{"formula": "(101) face of alpha-cristobalite SiO2 carrying 4.9 hydroxyls per square nanometre as single silanols", "case": "O atom (in C2H6GaO3; bonded to 2 O) of the adsorbed product of the step O-GaMe2* + O3 → O-GaMe(CH2-OOOH)* (earlier: GaMe3 binds at O-H and loses Me as CH4), adsorption density 0.61 nm⁻²", "xc": "r2SCAN ΔSCF on r2SCAN+rVV10 geometries", "remark": "its lab check passed, but had no case like this; the product may have lower forms; less sure, as electrons probably drifted into a level that the hole pulls down", "core-level O 1s binding energy (from the vacuum level of the adsorbate-free surface, calibrated to one measured line) [eV]": 540.28, "core-level O 1s binding-energy shift (relative to the substrate's own line) [eV]": 2.31, "final-state (screening) part of the O 1s shift (relative to the substrate's own line) [eV]": -0.62}